DFT results

DFT (r2SCAN) run on Zn4Th2Pr3Ca3 (#123) (remark: 4f moments left out) finished: magnetization M = 0.0 μ_B/atom
r²SCAN+rVV10 run on Pb3Bi2Te6 (C2/m) finished: magnetization M = 0.0 μ_B/atom